Relaxed structures from a DFT study of Ag on Ga's site in GaP (F-43m)

They can include metastable forms and reference structures, such as a clean host or a free molecule. Learned potentials proposed many of the starting structures, and made any amorphous part.

A periodic cell (AgGa127P128, net moment 2 μB), relaxed in DD-r2SCAN (10.7% exact exchange):
256
Lattice="-10.8878 10.8878 10.8878 10.8878 -10.8878 10.8878 10.8878 10.8878 -10.8878" pbc="T T T"
P 9.524 9.524 -6.808
Ga 5.444 5.445 -5.444
Ga 8.164 8.164 -5.446
P 6.812 4.087 -4.086
P 12.249 4.083 -4.083
P 4.087 6.813 -4.086
P 9.529 6.807 -4.085
P 6.806 9.529 -4.085
P 4.082 12.249 -4.083
Ga 5.451 2.73 -2.724
Ga 10.886 2.722 -2.721
Ga 16.331 2.72 -2.72
Ga 8.17 5.448 -2.722
Ga 13.608 5.446 -2.723
Ga 2.73 5.452 -2.724
Ga 5.447 8.17 -2.722
Ga 10.889 8.168 -2.724
Ga 2.722 10.887 -2.721
Ga 8.167 10.889 -2.724
Ga 5.445 13.609 -2.723
Ga 2.719 16.332 -2.72
P 1.449 1.449 -1.36
P 6.807 1.363 -1.362
P 12.248 1.362 -1.36
P 4.128 4.129 -1.368
P 9.528 4.086 -1.36
P 14.969 4.084 -1.362
P 1.363 6.807 -1.362
P 6.824 6.824 -1.363
P 12.248 6.807 -1.361
P 4.085 9.529 -1.36
P 9.532 9.532 -1.363
P 1.362 12.249 -1.36
P 6.806 12.249 -1.361
P 4.083 14.97 -1.362
Ga 5.446 0.003 0.001
Ga 10.887 0 -0.001
Ga 16.329 -0.003 0.001
Ga 8.167 2.724 0
Ga 13.608 2.725 0.001
Ga 2.775 2.775 -0.017
Ga 0.003 5.446 0.001
Ga 10.888 5.447 0.002
Ga 5.471 5.472 0.001
Ga 2.724 8.167 0
Ga 8.176 8.177 0.003
Ga -0.001 10.888 -0.001
Ga 5.446 10.888 0.002
Ga 2.724 13.608 0.001
P 1.399 -1.401 1.405
P 6.807 -1.361 1.36
P 12.248 -1.36 1.36
P -1.401 1.4 1.405
P 4.092 1.375 1.356
P 9.527 1.361 1.36
P 14.968 1.361 1.36
P 1.375 4.093 1.356
P 6.811 4.089 1.361
P 12.248 4.086 1.363
P -1.362 6.807 1.36
P 4.088 6.812 1.361
P 9.53 6.809 1.364
P 1.36 9.527 1.36
P 6.808 9.53 1.364
P -1.361 12.248 1.36
P 4.085 12.249 1.363
P 1.361 14.968 1.36
Ga 5.446 -2.721 2.72
Ga 10.887 -2.72 2.72
Ga 2.73 0.015 2.714
Ga 8.167 -0.001 2.721
Ga 13.608 0.001 2.721
Ga 19.044 -0.015 2.714
Ga 0.015 2.731 2.714
Ga 5.45 2.726 2.722
Ga 10.888 2.721 2.72
Ga 16.329 2.721 2.72
Ga 8.169 5.446 2.724
Ga 13.607 5.448 2.726
Ga 2.726 5.451 2.722
Ga -0.001 8.167 2.721
Ga 5.445 8.17 2.724
Ga 10.888 8.168 2.729
Ga -2.721 10.887 2.72
Ga 2.72 10.888 2.72
Ga 8.168 10.888 2.729
Ga 0 13.608 2.721
Ga 5.447 13.608 2.726
Ga 2.721 16.33 2.72
Ga -0.016 19.045 2.714
P 6.805 -4.084 4.084
P 12.248 -4.079 4.081
P 4.088 -1.36 4.082
P 9.527 -1.361 4.083
P 14.967 -1.361 4.082
P 1.363 1.364 4.08
P 6.808 1.361 4.082
P 12.248 1.361 4.083
P 17.687 1.36 4.082
P -1.361 4.088 4.082
P 4.084 4.084 4.081
P 9.527 4.079 4.081
P 14.97 4.084 4.084
P -4.084 6.805 4.084
P 1.36 6.808 4.082
P 6.804 6.804 4.082
P 12.249 6.809 4.092
P -1.362 9.528 4.083
P 4.079 9.528 4.081
P 9.528 9.528 4.092
P -4.08 12.248 4.081
P 1.36 12.248 4.083
P 6.808 12.249 4.092
P -1.361 14.967 4.082
P 4.083 14.97 4.084
P 1.36 17.687 4.082
Ga 5.445 -5.445 5.445
Ga 10.888 -5.438 5.442
Ga 2.719 -2.72 5.438
Ga 8.166 -2.721 5.444
Ga 13.608 -2.72 5.444
Ga -0.001 0 5.436
Ga 5.447 0.003 5.444
Ga 10.887 0 5.445
Ga 16.328 -0.003 5.444
Ga -2.721 2.72 5.438
Ga 2.723 2.724 5.442
Ga 8.166 2.72 5.444
Ga 13.609 2.721 5.444
Ga -5.446 5.445 5.445
Ga 0.002 5.447 5.444
Ga 5.443 5.443 5.443
Ga 10.886 5.438 5.442
Ga -2.722 8.166 5.444
Ga 2.719 8.167 5.444
Ga 8.163 8.163 5.447
Ga -5.439 10.889 5.442
Ga -0.001 10.888 5.445
Ga 5.438 10.887 5.442
Ga -2.72 13.609 5.444
Ga 2.721 13.609 5.444
Ga -0.004 16.328 5.444
P 6.806 -6.806 6.809
P 12.255 -6.791 6.798
P 4.081 -4.082 6.802
P 9.526 -4.082 6.805
P 1.36 -1.36 6.8
P 6.805 -1.361 6.805
P 12.248 -1.36 6.806
P -1.361 1.36 6.8
P 4.08 1.359 6.803
P 9.527 1.36 6.806
P -4.083 4.082 6.802
P 1.358 4.081 6.803
P 6.8 4.075 6.801
P 12.249 4.082 6.805
P -6.807 6.806 6.809
P -1.362 6.805 6.805
P 4.075 6.8 6.801
P 9.52 6.791 6.798
P -4.082 9.527 6.805
P 1.36 9.527 6.806
P 6.791 9.52 6.798
P -1.361 12.248 6.806
P 4.081 12.249 6.805
P -6.792 12.255 6.798
Ga 10.915 -8.162 8.177
Ga 8.167 -5.444 8.168
Ga 5.441 -2.721 8.165
Ga 10.887 -2.722 8.167
Ga 2.72 -0.002 8.164
Ga 8.165 0.001 8.167
Ga -0.002 2.72 8.164
Ga 5.439 2.717 8.165
Ga 10.887 2.722 8.167
Ga -2.721 5.442 8.165
Ga 2.717 5.44 8.165
Ga 8.157 5.436 8.163
Ga -5.445 8.168 8.168
Ga 0 8.166 8.167
Ga 5.435 8.158 8.163
Ga 10.86 8.162 8.178
Ga -8.163 10.916 8.177
Ga -2.722 10.888 8.167
Ga 2.721 10.888 8.167
Ga 8.162 10.861 8.178
P 9.533 -6.803 9.526
P 6.803 -4.082 9.526
P 4.081 -1.361 9.527
P 9.525 -1.361 9.527
P 1.355 1.356 9.525
P 6.802 1.359 9.528
P -1.362 4.081 9.527
P 4.063 4.064 9.525
P 9.524 4.081 9.526
P -4.082 6.804 9.526
P 1.358 6.802 9.527
P 6.758 6.759 9.52
P 12.242 6.803 9.526
P 9.438 9.439 9.529
P -6.804 9.534 9.526
P -1.362 9.526 9.527
P 4.08 9.524 9.526
P 6.803 12.242 9.526
Ga 8.163 -8.163 10.874
Ga 5.439 -5.44 10.885
Ga 2.719 -2.72 10.889
Ga 8.163 -2.721 10.889
Ga -0.001 0 10.89
Ga 5.44 0 10.89
Ga -2.72 2.72 10.889
Ga 2.71 2.711 10.891
Ga 8.163 2.721 10.888
Ga -5.44 5.44 10.885
Ga -0.001 5.441 10.89
Ga 5.415 5.416 10.889
Ga 10.884 5.442 10.889
Ga 8.112 8.112 10.871
Ga -8.164 8.163 10.874
Ga -2.721 8.163 10.889
Ga 2.72 8.164 10.888
P 6.8 -6.801 12.249
P 6.798 4.076 12.249
P -6.802 6.801 12.249
P 4.076 6.799 12.249
P 9.512 6.795 12.245
P 6.794 9.513 12.245
P 4.081 -4.081 12.251
P 1.36 -1.36 12.253
P 6.801 -1.361 12.251
P -1.361 1.361 12.253
P 4.078 1.357 12.252
P -4.082 4.081 12.251
P 1.357 4.079 12.252
P -1.361 6.802 12.251
Ga 8.166 -5.442 13.607
Ga 5.439 -2.72 13.614
Ga 2.719 0 13.617
Ga -0.001 2.72 13.617
Ga 5.441 2.718 13.612
Ga -2.721 5.44 13.614
Ga 2.717 5.442 13.612
Ga 8.161 5.437 13.61
Ga 5.436 8.162 13.61
P 4.078 -1.361 14.98
P 1.359 1.36 14.98
P -1.362 4.079 14.98
P 4.083 4.084 14.97
P 6.803 6.803 14.969
Ga -0.001 0 16.348
Ga 2.724 2.725 16.334
Ga 2.712 -2.713 16.35
Ga -2.713 2.713 16.35
P 1.353 -1.353 17.722
P -1.354 1.353 17.722
Ag 0 0 21.692

A periodic cell (AgGa127P128, charge -1, net moment 1 μB), relaxed in DD-r2SCAN (10.7% exact exchange):
256
Lattice="-10.8878 10.8878 10.8878 10.8878 -10.8878 10.8878 10.8878 10.8878 -10.8878" pbc="T T T"
Ga 10.889 8.167 -8.167
P 12.251 6.807 -6.806
P 9.525 9.523 -6.809
P 6.805 12.251 -6.807
Ga 10.888 10.88 -5.451
Ga 10.889 5.446 -5.446
Ga 8.163 8.163 -5.444
Ga 8.165 13.607 -5.446
P 6.802 4.083 -4.082
P 12.248 4.087 -4.086
P 9.526 6.803 -4.082
P 6.803 9.525 -4.085
P 9.525 12.235 -4.096
P 6.801 14.967 -4.088
Ga 5.448 2.717 -2.717
Ga 10.893 2.723 -2.723
Ga 16.335 2.726 -2.726
Ga 8.166 5.439 -2.719
Ga 13.611 5.446 -2.725
Ga 5.443 8.166 -2.722
Ga 10.888 8.165 -2.721
Ga 8.164 10.884 -2.725
Ga 5.439 13.606 -2.726
P 1.362 1.361 -1.361
P 6.81 1.355 -1.355
P 12.252 1.368 -1.368
P 17.7 1.366 -1.366
P 4.083 4.083 -1.363
P 9.526 4.076 -1.358
P 14.974 4.088 -1.364
P 6.805 6.803 -1.36
P 12.247 6.803 -1.36
P 4.08 9.525 -1.362
P 9.526 9.526 -1.361
P 6.8 12.242 -1.365
P 1.358 12.251 -1.36
P 4.077 14.967 -1.364
P 1.362 17.694 -1.36
Ga 0.001 -0.001 0.001
Ga 5.463 -0.014 0.014
Ga 10.931 -0.021 0.021
Ga 16.333 0.007 -0.007
Ga 2.726 2.719 0.001
Ga 8.179 2.702 0.014
Ga 13.616 2.722 -0.004
Ga 0.002 5.444 -0.002
Ga 5.447 5.439 0.001
Ga 10.888 5.438 0.001
Ga 2.721 8.163 -0.002
Ga 8.166 8.165 0.001
Ga 13.602 8.165 0.008
Ga 5.44 10.884 -0.001
Ga 2.719 13.607 0
Ga 8.158 13.608 -0.007
Ga 0 16.339 0.008
Ga 5.443 16.325 -0.004
P 12.339 -1.334 1.334
P 1.364 -1.361 1.361
P 6.828 -1.372 1.371
P 17.689 -1.359 1.359
P 9.537 1.337 1.372
P -1.361 1.361 1.361
P 4.089 1.358 1.361
P 15.001 1.392 1.357
P 1.362 4.082 1.361
P 6.808 4.076 1.361
P 12.248 4.078 1.361
P -1.358 6.809 1.36
P 4.083 6.803 1.361
P 9.526 6.802 1.361
P 14.969 6.804 1.363
P 1.357 9.523 1.36
P 6.804 9.526 1.361
P 12.244 9.529 1.365
P -1.362 12.249 1.362
P 4.069 12.235 1.36
P 6.773 14.94 1.357
P 1.361 14.972 1.363
P -1.363 17.697 1.365
Ga 5.458 -2.725 2.725
Ag 10.861 -2.695 2.695
Ga 16.322 -2.72 2.721
Ga 2.727 -0.001 2.723
Ga 13.625 0.018 2.685
Ga 19.05 -0.001 2.72
Ga 0.001 2.722 2.723
Ga 5.442 2.723 2.728
Ga 10.89 2.707 2.725
Ga 16.348 2.739 2.718
Ga 2.719 5.446 2.724
Ga 8.166 5.438 2.723
Ga 13.608 5.439 2.721
Ga -2.715 5.452 2.723
Ga -0.001 8.167 2.724
Ga 5.444 8.165 2.723
Ga 10.886 8.164 2.721
Ga -2.722 10.887 2.723
Ga 2.714 10.88 2.723
Ga 8.166 10.891 2.72
Ga 0 13.61 2.723
Ga 5.426 13.594 2.718
Ga -2.724 16.332 2.725
Ga 2.727 16.333 2.721
Ga 8.187 -0.022 2.765
P 6.817 -4.083 4.083
P 12.281 -4.114 4.116
P 17.69 -4.082 4.082
P 4.087 -1.361 4.083
P 14.969 -1.349 4.075
P 12.248 1.349 4.083
P 1.362 1.36 4.082
P 6.797 1.368 4.087
P -1.359 4.084 4.084
P 4.079 4.086 4.083
P 9.526 4.078 4.083
P 14.97 4.082 4.083
P -4.082 6.806 4.085
P 1.359 6.807 4.086
P 6.806 6.803 4.082
P 12.246 6.802 4.081
P -1.362 9.527 4.086
P 4.081 9.525 4.084
P 9.53 9.529 4.079
P -4.083 12.249 4.085
P 1.359 12.248 4.085
P 6.803 12.248 4.081
P -1.362 14.97 4.085
P 4.084 14.971 4.083
P 9.499 -1.335 4.174
Ga 5.452 -5.435 5.435
Ga 10.869 -5.434 5.435
Ga 16.326 -5.442 5.442
Ga 2.727 -2.721 5.443
Ga 13.6 -2.704 5.435
Ga 16.328 -0.002 5.439
Ga 2.719 2.725 5.446
Ga 13.601 2.713 5.435
Ga -0.002 5.445 5.449
Ga 5.44 5.446 5.446
Ga 10.886 5.439 5.443
Ga 16.328 5.442 5.442
Ga 2.72 8.167 5.449
Ga 8.173 8.165 5.436
Ga 13.607 8.164 5.442
Ga -5.441 10.887 5.449
Ga 5.446 10.888 5.441
Ga -2.721 13.607 5.449
Ga 2.723 13.613 5.442
Ga 8.147 -2.685 5.46
Ga 5.443 0.004 5.45
Ga 10.85 0.018 5.46
Ga 8.161 2.722 5.45
Ga -2.722 8.165 5.45
Ga 0 10.887 5.45
P 6.806 -6.802 6.802
P 12.243 -6.803 6.803
P 4.083 -4.083 6.805
P 9.514 -4.075 6.804
P 14.969 -4.078 6.803
P 1.361 -1.363 6.804
P 6.773 -1.356 6.837
P 12.24 -1.349 6.804
P 4.077 1.364 6.808
P 9.522 1.392 6.836
P 14.968 1.359 6.802
P 1.36 4.083 6.806
P 6.801 4.088 6.808
P 12.248 4.082 6.805
P -1.362 6.805 6.81
P 4.082 6.805 6.806
P 9.528 6.804 6.804
P 14.966 6.805 6.801
P -4.08 9.528 6.812
P 1.36 9.527 6.81
P 6.818 9.528 6.792
P -1.362 12.246 6.812
P -6.805 12.251 6.805
P 4.086 12.252 6.8
Ga -0.005 2.706 8.149
Ga 5.46 8.17 8.149
Ga 10.887 -8.165 8.166
Ga 8.167 -5.439 8.163
Ga 13.607 -5.442 8.161
Ga 5.426 -2.718 8.183
Ga 10.886 -2.72 8.157
Ga 2.719 0 8.169
Ga 8.158 0.007 8.168
Ga 13.604 -0.002 8.163
Ga 5.439 2.726 8.17
Ga 10.883 2.739 8.183
Ga -2.727 5.438 8.165
Ga 8.165 5.446 8.168
Ga 13.607 5.442 8.163
Ga 2.713 5.453 8.175
Ga -5.446 8.16 8.164
Ga 0.002 8.163 8.18
Ga 10.889 8.165 8.166
Ga -8.162 10.887 8.169
Ga -2.709 10.874 8.185
Ga 2.728 10.892 8.165
Ga 8.169 10.89 8.163
P 9.528 -6.803 9.526
P 6.802 -4.081 9.528
P 12.247 -4.082 9.525
P 4.069 -1.36 9.541
P 9.524 -1.359 9.524
P 1.358 1.36 9.525
P 6.8 1.366 9.534
P -1.366 4.052 9.496
P 4.08 4.086 9.529
P 9.525 4.096 9.541
P -4.091 6.801 9.519
P 1.36 6.805 9.539
P 6.805 6.807 9.525
P -6.799 9.528 9.53
P 4.114 9.531 9.496
P 9.527 9.527 9.527
P -1.351 9.516 9.551
Ga 8.169 -8.163 10.886
Ga 5.446 -5.441 10.888
Ga 8.166 -2.72 10.885
Ga -0.003 0.003 10.889
Ga 5.44 0.002 10.892
Ga 10.885 -0.001 10.885
Ga 2.716 2.726 10.89
Ga 8.164 2.725 10.892
Ga -0.038 5.429 10.869
Ga 5.44 5.449 10.89
Ga -2.702 8.122 10.908
Ga -8.16 8.165 10.889
Ga 2.737 8.203 10.869
Ga 8.162 8.168 10.889
P 6.818 -6.792 12.248
P -1.364 1.364 12.247
P 1.352 4.085 12.237
P -1.389 6.715 12.221
P -6.801 6.805 12.249
P 4.081 6.813 12.237
P 6.804 -1.361 12.25
P 4.08 1.362 12.251
P 6.803 4.085 12.251
Ga 5.444 -2.723 13.611
Ga 2.721 0.002 13.613
Ga -0.002 2.731 13.608
Ga 5.443 2.723 13.61
Ga -2.741 5.429 13.573
Ga 2.711 5.454 13.592
P 4.083 -1.36 14.973
P 1.359 1.364 14.97
P -1.373 4.085 14.963
P 4.08 4.085 14.966
Ga 0.002 0.002 16.332
Ga -2.721 2.726 16.327
Ga 2.719 2.727 16.33
P 1.362 -1.361 17.694
P -1.36 1.362 17.691

A periodic cell (AgGa127P128, charge -2), relaxed in DD-r2SCAN (10.7% exact exchange):
256
Lattice="-10.8878 10.8878 10.8878 10.8878 -10.8878 10.8878 10.8878 10.8878 -10.8878" pbc="T T T"
Ga 10.934 8.173 -8.172
Ga 8.172 10.935 -8.172
P 6.81 6.811 -6.81
P 12.25 6.782 -6.781
P 9.53 9.53 -6.823
P 6.781 12.25 -6.781
Ga 5.451 5.451 -5.451
Ga 8.179 8.18 -5.46
Ga 10.896 5.433 -5.433
Ga 5.432 10.896 -5.433
P 6.81 4.088 -4.087
P 12.25 4.071 -4.071
P 4.087 6.811 -4.087
P 9.528 6.807 -4.087
P 6.806 9.529 -4.087
P 4.071 12.25 -4.071
Ga 5.44 2.729 -2.728
Ga 10.888 2.715 -2.715
Ga 16.348 2.708 -2.707
Ga 2.728 5.441 -2.728
Ga 8.169 5.449 -2.726
Ga 13.614 5.439 -2.717
Ga 5.449 8.17 -2.726
Ga 10.89 8.167 -2.729
Ga 2.714 10.889 -2.715
Ga 8.167 10.891 -2.729
Ga 5.438 13.615 -2.717
Ga 2.707 16.349 -2.707
P 1.401 1.401 -1.401
P 6.797 1.361 -1.361
P 12.252 1.357 -1.357
P 17.71 1.357 -1.357
P 4.105 4.106 -1.362
P 9.525 4.083 -1.36
P 14.974 4.081 -1.359
P 1.361 6.798 -1.361
P 6.816 6.817 -1.362
P 12.248 6.805 -1.362
P 4.082 9.526 -1.36
P 9.53 9.531 -1.364
P 6.805 12.249 -1.362
P 1.357 12.252 -1.357
P 4.08 14.975 -1.359
P 1.357 17.711 -1.357
Ag -0.001 0 0
Ga 5.422 0 0
Ga 10.887 0 0
Ga 16.352 0 0
Ga 2.715 2.715 -0.047
Ga 8.158 2.721 -0.003
Ga 13.616 2.721 0.004
Ga -0.001 5.423 0
Ga 10.887 5.444 0
Ga 5.454 5.455 -0.008
Ga 2.72 8.159 -0.003
Ga 8.172 8.173 -0.001
Ga -0.001 10.888 0
Ga 5.443 10.888 0
Ga 2.72 13.617 0.004
Ga -0.001 16.353 0
P 1.401 -1.401 1.402
P 6.797 -1.361 1.362
P 12.252 -1.357 1.358
P 17.71 -1.357 1.358
P -1.402 1.401 1.402
P 4.064 1.357 1.358
P 9.523 1.357 1.358
P 14.977 1.361 1.362
P 1.357 4.065 1.358
P 6.8 4.081 1.36
P 12.249 4.083 1.361
P -1.362 6.798 1.362
P 4.08 6.801 1.36
P 9.526 6.805 1.363
P 1.357 9.523 1.358
P 6.805 9.527 1.363
P 4.082 12.25 1.361
P -1.358 12.252 1.358
P 1.361 14.978 1.362
P -1.358 17.711 1.358
Ga 5.44 -2.729 2.729
Ga 10.888 -2.715 2.716
Ga 16.348 -2.708 2.708
Ga 2.715 -0.047 2.716
Ga 8.158 -0.003 2.721
Ga 13.616 0.003 2.721
Ga -0.048 2.715 2.716
Ga 5.426 2.708 2.708
Ga 10.886 2.715 2.716
Ga 16.334 2.729 2.729
Ga -2.729 5.441 2.729
Ga 2.707 5.427 2.708
Ga 8.16 5.439 2.718
Ga 13.605 5.449 2.727
Ga -0.004 8.159 2.721
Ga 5.438 8.161 2.718
Ga 10.884 8.167 2.73
Ga -2.716 10.889 2.716
Ga 2.714 10.887 2.716
Ga 8.167 10.885 2.73
Ga 0.003 13.617 2.721
Ga 5.449 13.606 2.727
Ga -2.709 16.349 2.708
Ga 2.728 16.335 2.729
P 6.81 -4.088 4.088
P 12.25 -4.071 4.072
P 4.105 -1.363 4.106
P 9.525 -1.361 4.083
P 14.974 -1.359 4.081
P 1.357 1.357 4.065
P 6.8 1.359 4.081
P 12.249 1.361 4.083
P -1.363 4.106 4.106
P 4.077 4.077 4.078
P 9.525 4.071 4.072
P 14.964 4.088 4.088
P -4.088 6.811 4.088
P 1.359 6.801 4.081
P 6.8 6.8 4.078
P 12.246 6.807 4.088
P -1.361 9.526 4.083
P 4.071 9.525 4.072
P 9.526 9.526 4.09
P 1.36 12.25 4.083
P 6.806 12.247 4.088
P -4.072 12.25 4.072
P -1.36 14.975 4.081
P 4.087 14.965 4.088
Ga 10.896 -5.433 5.433
Ga 2.728 -2.729 5.441
Ga 8.169 -2.727 5.45
Ga 13.614 -2.718 5.439
Ga -0.001 0 5.423
Ga 10.887 0 5.444
Ga -2.729 2.729 5.441
Ga 2.707 2.708 5.428
Ga 8.16 2.718 5.439
Ga 13.605 2.727 5.45
Ga 5.436 5.436 5.437
Ga 10.879 5.433 5.433
Ga -2.727 8.17 5.45
Ga 2.717 8.161 5.439
Ga 8.158 8.159 5.447
Ga -5.434 10.896 5.433
Ga -0.001 10.888 5.444
Ga 5.432 10.879 5.433
Ga -2.718 13.615 5.439
Ga 2.726 13.606 5.45
Ga 5.451 -5.451 5.452
Ga 5.454 -0.009 5.455
Ga -5.452 5.451 5.452
Ga -0.009 5.455 5.455
P 6.81 -6.811 6.811
P 12.25 -6.782 6.782
P 4.087 -4.088 6.811
P 9.528 -4.087 6.807
P 1.361 -1.361 6.799
P 6.816 -1.363 6.817
P 12.248 -1.362 6.806
P -1.362 1.361 6.799
P 4.08 1.359 6.801
P 9.526 1.362 6.806
P -4.088 4.088 6.811
P 1.359 4.081 6.801
P 6.8 4.077 6.801
P 12.246 4.087 6.807
P -6.811 6.811 6.811
P -1.363 6.817 6.817
P 4.076 6.8 6.801
P 9.525 6.782 6.782
P -4.088 9.529 6.807
P 1.361 9.527 6.806
P 6.781 9.525 6.782
P -1.363 12.249 6.806
P 4.087 12.247 6.807
P -6.783 12.25 6.782
Ga 10.934 -8.173 8.173
Ga 8.179 -5.461 8.18
Ga 5.449 -2.727 8.17
Ga 10.89 -2.729 8.168
Ga 2.72 -0.003 8.159
Ga 8.172 -0.001 8.173
Ga -0.004 2.721 8.159
Ga 5.438 2.718 8.162
Ga 10.884 2.729 8.168
Ga -2.727 5.449 8.17
Ga 2.717 5.439 8.162
Ga 8.158 5.447 8.16
Ga -5.461 8.18 8.18
Ga -0.002 8.173 8.173
Ga 5.446 8.159 8.16
Ga 10.84 8.173 8.173
Ga 8.172 10.841 8.173
Ga -8.173 10.935 8.173
Ga -2.73 10.891 8.168
Ga 2.729 10.885 8.168
P 9.53 -6.823 9.531
P 6.806 -4.087 9.529
P 4.082 -1.361 9.526
P 9.53 -1.365 9.531
P 1.357 1.357 9.524
P 6.805 1.362 9.528
P -1.361 4.083 9.526
P 4.071 4.071 9.526
P 9.526 4.09 9.527
P -4.088 6.807 9.529
P 1.361 6.805 9.528
P 6.781 6.782 9.526
P -6.824 9.53 9.531
P -1.365 9.531 9.531
P 4.089 9.526 9.527
P 9.486 9.486 9.487
Ga 8.172 8.173 10.841
Ga 8.172 -8.173 10.935
Ga 5.432 -5.433 10.897
Ga 2.714 -2.715 10.889
Ga 8.167 -2.729 10.892
Ga -0.001 0 10.888
Ga 5.443 0 10.888
Ga -2.716 2.715 10.889
Ga 2.714 2.715 10.887
Ga 8.167 2.729 10.885
Ga -5.434 5.433 10.897
Ga -0.001 5.444 10.888
Ga 5.432 5.433 10.88
Ga -8.173 8.173 10.935
Ga -2.73 8.167 10.892
Ga 2.729 8.167 10.885
P 6.805 -1.362 12.249
P 6.806 4.087 12.248
P -1.363 6.805 12.249
P 4.087 6.807 12.248
P 6.781 -6.782 12.251
P 4.071 -4.071 12.251
P 1.357 -1.357 12.253
P -1.358 1.357 12.253
P 4.082 1.361 12.25
P -4.072 4.071 12.251
P 1.36 4.083 12.25
P -6.783 6.782 12.251
Ga 5.438 -2.718 13.615
Ga 2.72 0.003 13.617
Ga 0.003 2.721 13.617
Ga 5.449 2.727 13.606
Ga -2.718 5.439 13.615
Ga 2.726 5.449 13.606
P 4.08 -1.359 14.975
P 1.361 1.361 14.978
P -1.36 4.081 14.975
P 4.087 4.088 14.965
Ga 2.707 -2.708 16.349
Ga -2.709 2.708 16.349
Ga 2.728 2.729 16.335
Ga -0.001 0 16.354
P 1.357 -1.357 17.712
P -1.358 1.357 17.712
